DFT-r2SCAN run on Cd2SiTe4 (space group I-4, #82) finished: E_form = -0.36 eV atom⁻¹
r2SCAN+U run on Sr8Y3Cu8MnNb4O32 (space group P1, #1) finished: shear modulus μ = 64 GPa, E-modulus = 165 GPa
r2SCAN, against HSE06's band edges run on titanium tin oxide (TiSn7O16) (space group Immm, #71), silver substitutional on tin finished: EC − ED = 2.27 eV, defect acceptor level above the valence band edge = 1.56 eV, ionization energy of the deepest defect level, measured from the nearer band edge = 1.56 eV
DFT-r2SCAN run on KNaSmNbO5 (space group P4/nmm, #129) finished: incompressibility = 86 GPa
DFT-r2SCAN run on Sc5Te4 (space group I4/m), (310) surface finished: work function φ = 3.16 eV
the study of adsorption in BEEF-vdW (on RPBE's structures) run on lithium iridium oxide (LiIr2O6) (space group P321, #150), (10-10) surface plane finished: Bayesian error estimate σ for the adsorption energy of hydrogen (BEEF-vdW) = 0.14 eV, Bayesian error estimate σ for the adsorption energy of sulfur (BEEF-vdW) = 0.51 eV, spread of the difference between the H* and S* binding energies across the BEEF-vdW ensemble = 0.45 eV
DD-RSH-CAM run on β-BeO finished: theoretical DD-RSH-CAM minimum direct gap minus fundamental gap = 0.04 eV
r2SCAN+rVV10 run on bismuth zinc oxide (BiZnO3) (space group R3, #146) finished: shear modulus μ = 38 GPa, E-modulus = 104 GPa